Relaxed structures from a DFT study of Mg on Si's site next to a vacancy of O in SiO2 (P3221)

They can include metastable forms and reference structures, such as a clean host or a free molecule. Learned potentials proposed many of the starting structures, and made any amorphous part.

A periodic cell (MgO95Si47, charge -1, net moment 1 μB), relaxed in HSE06:
143
Lattice="-12.2981 4.2602 0 -2.4596 -12.7805 0 7.3788 4.2602 10.8321" pbc="T T T"
Mg -13.347 -6.312 0.012
Si -8.486 -6.263 0.023
Si -11.013 -2.058 0
Si -1.169 -2.025 0.01
Si -3.508 -6.343 0.13
O -6.99 -6.027 0.592
O -11.695 -5.681 0.578
O -9.553 -1.792 0.627
O -4.614 -1.756 0.648
O -12.018 2.471 0.647
O -7.12 2.547 0.61
O -4.64 -10.219 0.674
O -2.139 -5.867 0.822
O -7.079 -2.481 1.14
O -9.549 1.766 1.114
O -4.659 1.841 1.074
O -12.002 -2.517 1.184
O -2.173 -2.52 1.175
O -9.396 -6.723 1.266
O -4.581 -6.738 1.258
O -2.197 -10.968 1.382
Si -6.098 2.049 1.746
Si -6.068 -6.507 1.823
Si -10.917 -6.352 1.756
Si -3.629 -2.278 1.814
Si -8.529 -2.238 1.79
Si -10.982 2.023 1.791
Si -3.651 -10.738 1.863
Si -1.119 -6.515 1.895
O -11.578 -7.742 2.31
O -1.703 -7.909 2.444
O -4.15 -3.674 2.43
O -6.563 0.644 2.389
O -6.612 -7.878 2.463
O -9.006 -3.605 2.48
O -11.469 0.646 2.48
O -1.866 0.685 2.454
O -8.453 -1.085 2.917
O 1.401 -1.084 2.907
O -6.037 3.147 2.926
O -3.698 -9.602 3.045
O -6.051 -5.379 2.976
O -3.607 -1.184 2.993
O -0.958 -5.457 3.097
O -10.826 -5.395 3.079
Si -9.985 4.376 3.483
Si -7.572 -8.502 3.598
Si -2.657 -8.52 3.603
Si -5.093 -4.252 3.609
Si -7.497 0.041 3.557
Si -2.721 0.011 3.614
Si -9.916 -4.221 3.662
Si -0.078 -4.235 3.658
O -8.508 -7.366 4.245
O -3.515 -7.305 4.218
O -5.998 -3.071 4.213
O -1.061 -3.101 4.235
O -8.411 1.21 4.176
O 1.362 1.162 4.247
O -10.819 -3.047 4.303
O -3.699 1.09 4.301
O -8.992 3.746 4.601
O -6.597 -0.592 4.738
O -1.748 -0.6 4.745
O -1.723 -9.132 4.775
O -4.192 -4.867 4.795
O -8.962 -4.821 4.818
O 0.871 -4.8 4.836
O -4.21 3.624 4.767
Si -8.546 2.37 5.285
Si -8.54 -6.255 5.414
Si -3.635 -6.246 5.416
Si -6.087 -1.976 5.394
Si -1.205 -1.969 5.378
Si -3.717 2.241 5.426
Si 1.251 2.262 5.409
Si 1.339 -6.208 5.472
O -7.075 -6.111 6.048
O 0.23 -1.667 6.029
O -7.137 2.632 6.022
O -2.199 -5.972 6.086
O -4.654 -1.747 6.082
O -2.26 2.457 6.068
O 2.681 2.496 6.113
O -9.557 -1.706 6.218
O 2.675 -2.397 6.377
O -4.627 -6.863 6.526
O 0.263 -6.739 6.546
O -7.117 -2.512 6.503
O -2.191 -2.51 6.52
O 0.218 1.741 6.536
O -4.727 1.771 6.595
O -7.121 6.061 6.555
Si 1.262 -2.214 7.127
Si -6.07 -6.621 7.198
Si -1.179 -6.498 7.214
Si -3.637 -2.32 7.206
Si -1.225 1.976 7.207
Si 3.734 2.012 7.229
Si -6.187 2.06 7.192
Si -8.497 -2.311 7.286
O -4.083 -3.764 7.744
O -1.691 -7.888 7.841
O 0.738 -3.597 7.773
O -6.828 0.699 7.78
O -4.158 4.785 7.842
O -9.031 -3.708 7.867
O -1.724 0.607 7.881
O 3.282 0.611 7.886
O 1.383 -1.141 8.318
O -1.117 3.124 8.339
O -5.967 -5.529 8.35
O -1.07 -5.394 8.384
O -3.521 -1.225 8.389
O -6.089 3.121 8.401
O 3.809 3.124 8.395
O 3.93 -5.514 8.512
Si 4.077 -3.9 8.568
Si -5.117 -4.264 8.913
Si 2.314 -8.536 9.038
Si -0.134 -4.232 8.984
Si -2.624 -0.067 9.05
Si 2.372 -0.089 9.018
Si -5.095 4.222 9.029
Si -0.156 4.239 8.989
O -6.06 -3.1 9.333
O 1.413 -7.36 9.658
O -1.059 -3.129 9.692
O -3.57 1.074 9.685
O -6.002 5.381 9.678
O -1.064 5.372 9.674
O 1.471 1.013 9.759
O 3.331 -0.873 10.048
O -4.183 -4.879 10.113
O 0.879 -4.842 10.08
O 4.217 -3.424 10.115
O 0.809 3.552 10.086
O -1.617 -0.635 10.173
O -4.167 3.572 10.174
O 5.67 3.604 10.206
Si 1.337 -6.215 10.799
Si 1.329 2.219 10.816
Si -1.187 6.55 10.775

A periodic cell (MgO95Si47), relaxed in HSE06:
143
Lattice="-12.2981 4.2602 0 -2.4596 -12.7805 0 7.3788 4.2602 10.8321" pbc="T T T"
Si -13.466 -6.272 0.003
Si -8.565 -6.254 0.001
Si -6.043 -2.019 0.013
Si -8.452 2.229 0.046
Si -10.968 -2.082 0.084
O -11.606 2.474 0.51
O -4.64 -10.253 0.571
O -2.171 -6.056 0.591
Mg -1.05 -1.163 0.646
O -6.956 2.499 0.586
O -12.055 -5.967 0.711
O -7.11 -6.05 0.653
O -9.535 -1.8 0.705
O -4.613 -1.798 0.676
O -2.205 -11.096 1.107
O -9.584 -6.748 1.146
O -7.071 -2.545 1.146
O -4.642 -6.754 1.158
O -12.037 -2.557 1.163
O -4.554 1.765 1.174
O -2.134 -2.516 1.331
O -9.28 1.669 1.31
Si -3.667 -10.812 1.72
Si -11.022 -6.506 1.827
Si -6.1 -6.534 1.812
Si -1.206 -6.529 1.79
Si -8.488 -2.295 1.84
Si -3.591 -2.314 1.841
Si -10.83 1.937 1.753
Si -6.019 1.994 1.796
O -1.722 0.515 2.283
O -1.746 -7.907 2.42
O -11.44 0.565 2.391
O -6.552 0.62 2.442
O -11.526 -7.896 2.452
O -6.595 -7.918 2.47
O -9.033 -3.667 2.472
O -4.215 -3.673 2.474
O -3.563 -9.748 2.932
O -1.106 -5.389 2.912
O -10.925 -5.397 2.993
O -6.058 -5.437 2.989
O -8.398 -1.169 2.981
O -3.654 -1.155 3.018
O 1.463 -1.25 2.999
O -5.99 3.102 2.976
Si -0.151 -4.232 3.517
Si -2.637 -0.041 3.54
Si -2.638 -8.588 3.577
Si -7.535 -8.529 3.627
Si -9.985 -4.259 3.632
Si -5.112 -4.3 3.631
Si -7.474 -0.009 3.604
Si -9.964 4.204 3.609
O -1.068 -3.086 4.181
O -3.468 1.188 4.175
O -3.575 -7.475 4.266
O -8.467 -7.397 4.293
O -6.042 -3.179 4.315
O -10.901 -3.097 4.254
O -8.419 1.111 4.266
O 1.37 1.056 4.268
O -1.663 -9.208 4.698
O 0.719 -4.86 4.72
O -1.644 -0.595 4.686
O -4.173 -4.959 4.774
O -9.056 -4.889 4.784
O -6.526 -0.623 4.76
O -8.985 3.638 4.765
O -4.154 3.632 4.808
Si -1.137 -1.981 5.344
Si -8.548 -6.26 5.437
Si -3.62 -6.329 5.401
Si 1.295 -6.198 5.377
Si -6.088 -2.022 5.432
Si -8.532 2.239 5.403
Si -3.587 2.24 5.378
Si 1.324 2.215 5.384
O -2.174 -6.081 6.049
O 0.305 -1.745 6.02
O -9.546 -1.576 5.963
O 2.777 2.47 6.021
O -7.08 -6.015 6.063
O -4.648 -1.818 6.114
O -7.076 2.468 6.077
O -2.172 2.505 6.091
O 0.311 -6.71 6.55
O -2.149 -2.456 6.509
O -4.6 1.688 6.531
O -4.63 -6.829 6.57
O -7.142 -2.458 6.566
O 2.752 -2.497 6.559
O 0.314 1.775 6.565
O -7.064 6.047 6.627
Si -8.623 -2.194 7.136
Si -1.137 -6.505 7.215
Si -6.038 -6.416 7.202
Si -3.574 -2.264 7.226
Si 1.294 -2.238 7.194
Si -6.067 1.881 7.157
Si -1.124 2.021 7.223
Si 3.757 2.048 7.238
O 2.99 -7.81 7.612
O -1.628 -7.885 7.889
O -3.989 -3.641 7.942
O 0.77 -3.599 7.869
O -6.595 0.567 7.882
O -1.635 0.649 7.887
O 3.273 0.648 7.878
O -4.167 5.016 7.951
O -1.1 -5.354 8.344
O -5.92 -5.317 8.336
O 1.374 -1.101 8.333
O -5.895 3.038 8.345
O 3.775 -5.404 8.365
O -3.509 -1.106 8.356
O -1.072 3.158 8.366
O 3.768 3.176 8.372
Si 2.237 -8.387 8.941
Si -4.725 3.92 8.869
Si -0.181 -4.218 9.017
Si -7.579 -0.036 9.03
Si -2.579 0.014 9.023
Si 2.313 0.017 9.008
Si -0.105 4.269 9.04
Si -4.967 -4.253 9.076
O 1.223 -7.238 9.526
O -1.131 -3.067 9.633
O 3.805 -3.128 9.649
O -5.898 -3.089 9.665
O 1.373 1.142 9.661
O -3.527 1.18 9.65
O -1.059 5.393 9.685
O 5.74 4.015 10.02
O -4.088 -4.916 10.246
O 0.717 -4.802 10.225
O -6.651 -0.645 10.197
O -1.691 -0.587 10.221
O 3.234 -0.638 10.158
O 0.792 3.619 10.204
O -4.093 3.616 10.252
Si 1.265 -6.223 10.769
Si 3.732 -2.013 10.816

A periodic cell (MgO95Si47, charge -2), relaxed in HSE06:
143
Lattice="-12.2981 4.2602 0 -2.4596 -12.7805 0 7.3788 4.2602 10.8321" pbc="T T T"
Si -3.618 -6.263 0.006
Si -6.013 -1.997 0.023
Si -8.462 2.222 0.037
O -11.605 2.608 0.532
O -4.609 -10.299 0.565
O -2.163 -6.05 0.637
O -9.524 -1.774 0.614
O -6.96 2.495 0.577
O -12.025 -6.041 0.652
O -7.089 -6.041 0.659
O -4.576 -1.78 0.669
O -9.553 -6.755 1.143
O -11.982 -2.482 1.133
O -2.171 -11.057 1.16
O -4.629 -6.724 1.18
O -7.062 -2.47 1.16
O -4.553 1.763 1.183
O -2.124 -2.676 1.304
O -9.298 1.706 1.309
Si -10.854 2.011 1.748
Si -3.642 -10.798 1.756
Si -11.003 -6.512 1.802
Si -6.087 -6.525 1.827
Si -1.131 -6.501 1.784
Si -3.539 -2.324 1.822
Si -8.522 -2.23 1.783
Si -6.023 1.999 1.79
O -1.629 -7.886 2.448
O -9.027 -3.611 2.444
O -11.46 0.629 2.377
O -6.558 0.63 2.444
O -11.484 -7.885 2.478
O -6.587 -7.916 2.464
O -4.266 -3.634 2.473
O -1.732 0.662 2.474
O -3.556 -9.621 2.868
O -10.912 -5.364 2.932
O -1.068 -5.378 2.932
O -8.454 -1.106 2.941
O -6.062 -5.435 3.01
O -3.574 -1.169 2.996
O 1.505 -1.243 3.044
O -5.997 3.12 2.954
Si -0.127 -4.206 3.514
Si -7.522 -8.536 3.625
Si -2.605 -8.525 3.558
Si -5.127 -4.278 3.64
Si -9.964 -4.241 3.591
Si -7.499 0.013 3.598
Si -2.644 -0.024 3.611
Si -9.938 4.223 3.628
O -3.521 -7.384 4.225
O -10.89 -3.103 4.248
O -1.055 -3.098 4.222
O 1.372 1.081 4.242
O -8.453 -7.4 4.281
O -6.079 -3.184 4.335
O -3.575 1.099 4.309
O -8.399 1.156 4.283
O -1.706 -9.197 4.717
O -9.032 -4.892 4.728
O 0.784 -4.843 4.694
O -6.566 -0.644 4.74
O -4.167 -4.909 4.779
O -1.673 -0.614 4.768
O -4.135 3.604 4.774
O -8.971 3.678 4.804
Si -8.526 -6.255 5.423
Si -3.633 -6.289 5.406
Si 1.307 -6.199 5.362
Si -6.102 -2.016 5.44
Si -1.157 -2.003 5.388
Si 1.291 2.219 5.376
Si -8.489 2.278 5.436
Si -3.632 2.232 5.453
O -9.544 -1.624 5.993
O 2.745 2.477 6.001
O -7.075 -6.009 6.062
O -2.19 -6.028 6.071
O -4.649 -1.809 6.1
O 0.28 -1.761 6.077
O -7.053 2.506 6.11
O -2.164 2.487 6.071
O -4.64 -6.835 6.533
O 0.293 -6.698 6.514
O -2.174 -2.527 6.531
O 0.295 1.735 6.547
O 2.759 -2.476 6.561
O -7.13 -2.443 6.6
O -4.622 1.759 6.628
O -7.099 6.075 6.571
Si -6.086 -6.584 7.218
Si -1.143 -6.494 7.206
Si -3.607 -2.299 7.23
Si -8.61 -2.199 7.182
Si 1.311 -2.239 7.216
Si -1.144 2 7.218
Si 3.738 2.055 7.206
Si -6.063 2.041 7.307
O 3.055 -7.821 7.706
O -4.178 4.831 7.818
O -1.634 -7.875 7.868
O -4.087 -3.671 7.911
O 0.817 -3.614 7.892
O -6.606 0.633 7.901
O -1.658 0.627 7.878
O 3.245 0.666 7.865
O -5.937 -5.444 8.349
O 3.722 3.206 8.313
O -1.063 -5.364 8.353
O 3.777 -5.368 8.369
O -3.5 -1.162 8.37
O 1.386 -1.106 8.36
O -1.017 3.121 8.365
O -6.023 3.137 8.457
Si 2.239 -8.445 8.983
Si -0.138 -4.239 9.033
Si -7.549 -0.013 9.035
Si -2.598 -0.004 9.027
Si 2.329 0.021 9.021
Si -0.092 4.258 9.03
Si -5.035 -4.329 9.057
Si -5.186 4.438 9.126
O 1.244 -7.264 9.543
O -1.09 -3.094 9.648
O -5.963 -3.167 9.669
O 3.811 -3.155 9.712
O -3.546 1.104 9.68
O 1.388 1.132 9.697
O -1.037 5.373 9.693
O -4.082 3.637 10.114
O 5.638 3.819 10.094
O -4.074 -4.928 10.206
O 0.753 -4.83 10.237
O -6.623 -0.688 10.169
O -1.655 -0.613 10.188
O 3.255 -0.641 10.159
O 0.849 3.633 10.177
Mg 6.348 2.189 10.707
Si 1.294 -6.254 10.787
Si -6.092 -2.061 10.824
Si -1.158 -1.999 10.828
Si -3.611 2.29 10.787
